r2SCAN predicts that BiFe2LaO6 (R3) has a maximum local magnetic moment of 3.79 Bohr magnetons, a magnetization of 0.00 T and an energetic preference for ferromagnetism over the lowest-lying alternative ordering of -308 meV per magnetic atom. r2SCAN gives the N2WZn (0001) surface (P63mc) a surface energy σ of 1.99 J/m^2. r2SCAN predicts that GeN (P3m1) has a mass density of 4.92 g/cm³, a formation energy with respect to competing phases of 191 meV/atom and an E_coh of 4.29 eV/atom. r²SCANh predicts that CaHf2O12SrTa4 (Pmm2) has a net magnetic moment μ of 0.00 Bohr magnetons per atom. r2SCAN gives B3K2Na3 (Cmce) an atomic volume of 32.9 Å^3/atom. r²SCAN+U gives Cu2FeF6 (P1) a computed E_g of 0.00 eV. r2SCAN gives Ir3ReU2 (P63/mmc) a rigidity modulus of 73 GPa and an E-modulus of 198 GPa. r2SCAN predicts that NiPd3Sr2 (R-3m) has a bulk modulus B of 89 GPa. r²SCAN+rVV10 predicts that the GaSe (001) surface (Pbca) has a surface energy σ of 0.53 J/m^2. r²SCAN+rVV10 predicts that NiSe5Y2Zn (P1) has a mass density of 5.12 g/cm³, a formation energy with respect to competing phases of 58 meV/atom, an E_coh of 4.62 eV/atom and a total DOS at the Fermi energy of 0.06 per eV per atom. r2SCAN predicts that Ge3Ti (Cmcm) has a mass density of 6.29 g/cm³, a formation energy with respect to competing phases of 99 meV/atom, an E_coh of 4.31 eV/atom and a total DOS at the Fermi energy of 0.27 per eV per atom. r²SCAN+rVV10 gives BiO5Sc2 (Pc) a computed minimum direct band gap of 0.61 eV. r²SCAN+U predicts that the MnO3Th (120) surface (Pnma) has a surface energy σ of 1.15 J/m^2. r²SCAN+U predicts that Co2CuFeO5 (Cm) has an atomic volume of 10.2 Å^3/atom. r²SCAN+rVV10 predicts that BiO5Y2 (P21) has a heat of formation of -2.88 eV/atom. r²SCAN+rVV10 gives the As2Ge6Te9 (11-20) surface (R3m) a surface energy σ of 0.39 J/m^2.